Simulation summary

formula & space group & case & method & result \\
\hline
Hg5W18O54 & P31m & - & HSE & bandgap calculated with spin–orbit coupling (SOC) 0.81 eV; crystal density 7.86 g/cm³; energy relative to competing phases 42 meV atom⁻¹ \\
tetragonal NiMnYSi₂ & P4/nmm & - & r²SCAN & mean atomic volume 15.8 A^3/atom \\
monoclinic Ga₄Ge₃ & Pm & - & r²SCAN & crystal density 5.61 g/cm³; energy relative to competing phases 46 meV atom⁻¹; atomization energy per atom 3.24 eV atom⁻¹; density of states at the Fermi level 0.20 per eV per atom \\
thorite (thorium orthosilicate) & - & - & r²SCAN & shear modulus G 61 GPa; Young's modulus 164 GPa \\
Cu2CdO2 & I41/amd & - & r2SCAN+U+rVV10 & mean atomic volume 12.4 A^3/atom \\
MgScAlSiN4 & Pc & - & r²SCAN & bulk modulus 178 GPa \\
cubic BaAs₂O₆ & P4₁32 & - & GGA-PBEsol & crystal density 5.39 g/cm³; energy relative to competing phases 59 meV atom⁻¹ \\
HfNbFe3Ru & R3m & - & GGA-PBEsol & calculated energy gap 0.00 eV \\
triclinic Sc₄YN₅ & P1̄ & - & r²SCAN & mean atomic volume 12.1 A^3/atom \\
monoclinic SnScSbS₅ & P2₁/m & - & r2SCAN+rVV10 & mean atomic volume 23.4 A^3/atom \\
orthorhombic Pb₂Ni₃MnTi₄Sb₂ & Cmm2 & - & GGA-PBEsol & crystal density 8.60 g/cm³; density of states at the Fermi level 0.30 per eV per atom \\
hexagonal Ru₃H & P6₃/mmc & - & r²SCAN & shear modulus G 181 GPa; Young's modulus 459 GPa \\
orthorhombic ferric phosphate (FePO₄) & C222₁ & - & r2SCAN+U & shear modulus G 17 GPa; Young's modulus 31 GPa \\
orthorhombic Cd₂CaCl₆ & Pnnm & - & r²SCAN & formation energy per atom -1.81 eV atom⁻¹ \\
tetragonal Rh₂CoFe₆ & I4/mmm & (112) surface plane & r²SCAN & work function Φ 4.48 eV \\
VTlH & I4/mmm & - & r²SCAN & formation energy per atom 0.12 eV atom⁻¹ \\